crystal, space group, case, theory, result
BaSrZr2O6, Amm2, -1% biaxial strain in the (100) plane, GGA-PBEsol, strain energy per atom 3.490 meV/atom; direction-averaged in-plane stress σip (positive for tension) -3.693 GPa
PNO2F6, C2/m, -2% biaxial strain in the (001) plane, MACE-MPA-0+D3(BJ) (machine-learned potential), strain energy per atom 0.533 meV/atom; direction-averaged in-plane stress σip (positive for tension) -0.345 GPa
C4H10, P21/c, -2.4% biaxial strain in the (001) plane, rVV10, strain energy per atom 1.142 meV/atom; direction-averaged in-plane stress σip (positive for tension) -0.730 GPa
Mg4S2SeTe, P3m1, +2% biaxial strain in the (0001) plane, MACE-MPA-0 (machine-learned potential), strain energy per atom 4.714 meV/atom; direction-averaged in-plane stress σip (positive for tension) 1.381 GPa
Cr3Al4, I4/mmm, -2.4% biaxial strain in the (001) plane, PET-OMat-S (machine-learned potential), strain energy per atom 11.14 meV/atom; direction-averaged in-plane stress σip (positive for tension) -5.638 GPa
Hg3MgS4, Amm2, +3.6% shear strain between [001] and [010], BEEF-vdW, strain energy per atom 2.384 meV/atom; shear stress 0.799 GPa
Ga2B2P3Sb, R3m, +3% biaxial strain in the (0001) plane, MACE-MPA-0 (machine-learned potential), strain energy per atom 20.12 meV/atom; direction-averaged in-plane stress σip (positive for tension) 5.744 GPa
WAu4, I4/m, -2% uniaxial strain along [100], EAM (force field), "strain energy per atom 0.991 meV/atom; uniaxial stress (+ tensile, − compressive) -0.870 GPa"
strontium hexaboride, Pm-3m, -0.75% uniaxial strain along [110], r²SCAN+D3(BJ), "strain energy per atom 0.499 meV/atom; uniaxial stress (+ tensile, − compressive) -1.817 GPa"
GdY3Cu2O8, Amm2, +1% uniaxial strain along [010], CHGNet 0.3.0 (machine-learned potential), "strain energy per atom 0.977 meV/atom; uniaxial stress (+ tensile, − compressive) 2.400 GPa"
zincblende indium antimonide, -, "+1.6% biaxial strain in the (110) plane, other dimensions held", GGA-PBEsol, strain energy per atom 4.258 meV/atom; direction-averaged in-plane stress σip (positive for tension) 1.543 GPa
Mn3CoFe6Ni6, I4mm, -1.5% uniaxial strain along [001], MEAM (force field), "strain energy per atom 0.993 meV/atom; uniaxial stress (+ tensile, − compressive) -1.792 GPa"
Ta3NbMo2, I4/mmm, -0.5% biaxial strain in the (001) plane, MACE-MPA-0 (machine-learned potential), strain energy per atom 1.139 meV/atom; direction-averaged in-plane stress σip (positive for tension) -2.132 GPa
Cu4Ge2TeSSe4, Cm, -1% biaxial strain in the (010) plane, PET-OMat-S (machine-learned potential), strain energy per atom 1.461 meV/atom; direction-averaged in-plane stress σip (positive for tension) -1.023 GPa
Au3Ag2Zn, Cmmm, "-1.5% uniaxial strain along [100], other dimensions held", PET-MAD-S 1.6 (machine-learned potential), "strain energy per atom 1.589 meV/atom; uniaxial stress (+ tensile, − compressive) -2.014 GPa"
Ni3Pt4Cu, P4/mmm, +2% uniaxial strain along [001], GGA-PBEsol, "strain energy per atom 2.505 meV/atom; uniaxial stress (+ tensile, − compressive) 3.120 GPa"